Calculated properties

compound & case & functional & remark & isotropic hyperfine coupling constant a$_{iso}$ of ⁹⁵Mo [MHz] & molybdenum-95 axial hyperfine coupling b (A∥ = a + 2b) [MHz] \\
\hline
3C-SiC & substitutional molybdenum impurity at the silicon site, 3C polytype, charge +1, spin 1/2, about D2d symmetry, nucleus: Mo with 4 C at 1.98 Å, part of the defect and with the most spin & r2SCAN on HSE06 geometries & transition-metal guests' couplings missed their lab check; the orbital term is left out, and may be large & 56.1 & 23.6 \\
GaN & molybdenum interstitial defect, charge +3, spin 3/2, about Cs symmetry, nucleus: Mo with 6 N at 2.04 to 2.45 Å and 5 Ga at 2.44 to 2.69 Å, part of the defect and with the most spin & r2SCAN on HSE06 geometries & transition-metal guests' couplings missed their lab check; the orbital term is left out, and may be large & 66.2 & -0.99 \\